Simulation summary

Zr₅Al₃C (101̄0) on MoN (101̄0)
functional: r2SCAN+rVV10
work of separation: 3.70 J m-2
minimum atom–atom distance between film and substrate: 1.82 Å
ΔΦ (Zr₅Al₃C relative to MoN): 0.219 eV

ZrTe (101̄1) on Cu₃Au (110), coincidence cell 2
functional: r2SCAN+rVV10
work of separation: 2.57 J m-2
minimum atom–atom distance between film and substrate: 2.63 Å
ΔΦ (ZrTe relative to Cu₃Au): -1.15 eV